{"compound": "R-3m KNdS2(0001) on P-3m1 Ge2Sb2Te5(0001)", "method": "r²SCAN+rVV10 with HSE06 band edges", "remark": "4f levels left out", "band offset VBM(KNdS2) − VBM(Ge2Sb2Te5) [eV]": 0.16, "band offset CBM(KNdS2) − CBM(Ge2Sb2Te5) [eV]": 2.90}
{"compound": "ZrSi2 (010) deposited on As2Te3 (201)", "method": "r²SCAN+rVV10", "shortest nearest-neighbor distance across the interface [angstrom]": 2.57, "interface dipole [eV]": -1.16}
{"compound": "Na (110)/rock salt-structured BaO (001)", "method": "r²SCAN+rVV10 with HSE06 band edges", "n-type Schottky barrier [eV]": 0.94}
{"compound": "Au2O3 (010) contacted by LaRu2 (110)", "method": "r²SCAN+rVV10 with HSE06 band edges", "remark": "this method failed a lab check: a barrier's change between two metals on one substrate", "n-type Schottky barrier [eV]": 0.97, "p-type Schottky barrier [eV]": 1.53}
{"compound": "Na3Sb (0001)/ilmenite-type CaSnO3 (0001) heterojunction", "method": "r²SCAN+rVV10 with HSE06 band edges", "band offset VBM(Na3Sb) − VBM(CaSnO3) [eV]": 3.88, "band offset CBM(Na3Sb) − CBM(CaSnO3) [eV]": -0.04}
{"compound": "SrF2 (111) deposited on single-layer HfS2", "method": "r²SCAN+rVV10", "remark": "this method missed its lab check", "film-normal component of the film material's bulk static dielectric tensor": 6.49, "bulk ε_∞,zz of the film material (z along the film normal)": 2.18}
{"compound": "ZnSe (110)/OsAl2 (001) heterojunction", "method": "r²SCAN+rVV10 with HSE06 band edges", "band offset VBM(ZnSe) − VBM(OsAl2) [eV]": -0.69, "band offset CBM(ZnSe) − CBM(OsAl2) [eV]": 0.62}
{"compound": "4H-SiC (000-1)/HfIr3 interface", "method": "r²SCAN with HSE06 band edges", "remark": "this method failed its lab check", "n-type Schottky barrier [eV]": 1.22, "p-type Schottky barrier [eV]": 1.91}